{"compound": "GaGeMn (001) surface", "space_group": "P4/nmm, no. 129", "method": "r2SCAN", "γ_surf [J/m2]": 1.09}
{"compound": "perovskite sodium uranate(V)", "system": "(010) surface", "method": "r2SCAN", "remark": "may be polar", "γ_surf [J/m2]": 1.03}
{"compound": "As2Ga2Rb3 (001) surface", "space_group": "Immm, no. 71", "method": "r2SCAN", "γ_surf [J/m2]": 0.17}
{"compound": "magnesium gallium selenide (211) surface", "space_group": "I-4, no. 82", "method": "r2SCAN+rVV10", "γ_surf [J/m2]": 0.67}